DFT results

| compound | space group | system | functional | remark | surface energy γ [J/m²] |
|---|---|---|---|---|---|
| (100)-oriented BaGaSbF surface | P4/nmm, no. 129 | t$_{film}$ = 9.6 Å | r2SCAN | - | 0.35 |
| (001)-oriented BaIr$_{2}$ surface | P4$_{3}$32, no. 212 | t$_{film}$ = 8.4 Å | HSE06 | doubtful: it includes the strain energy of another functional's geometry | 1.30 |
| (100)-oriented MoCoP surface | Pnma, no. 62 | t$_{film}$ = 11.5 Å | LDA | doubtful: it includes the strain energy of another functional's geometry | 3.49 |
| CsHO | Pnma | (110) surface, 9.2 Å film | HISS | doubtful: it includes the strain energy of another functional's geometry | 0.12 |